Compound & Case & Theory & Remark & Average Bader charge of the cations in cation plane 1 [e] & Average Bader charge of the cations in cation plane 2 [e] & Average Bader charge of the cations in cation plane 3 [e] & Average Bader charge of the cations in cation plane 4 [e] & Average Bader charge of the cations in cation plane 5 [e] & Average Bader charge of the cations in cation plane 6 [e] \\
\hline
MFM capacitor at V = 0 (film: Pca21 HfO2 (001), both electrodes: TiN (111) with Ti termination) & 8-cation-layer single-domain film, rock-salt TiN electrodes strained to match it, atomically abrupt interfaces, polarization relative to the cubic fluorite phase, layers counted from the interface at the tail of the polarization vector & r2SCAN+rVV10 & not checked against measurements & 2.18 & 2.65 & 2.65 & 2.66 & 2.66 & 2.65 \\